Computed values

| formula | symmetry | case | theory | computed widest DOS gap near the Fermi level E_F [eV] | computed occupied-unoccupied gap [eV] | expt. |
|---|---|---|---|---|---|---|
| ordered In0.5Ga0.25Al0.25As | R3m | mercury at the gallium position, 1 in 4 | r2SCAN | 0.535 | 0.000 | - |
| In2Ge2O7 | Fd-3m | - | HSEsol | 3.001 | 3.001 | In2Ge2O7 (C2/m): band gap 4.43 eV |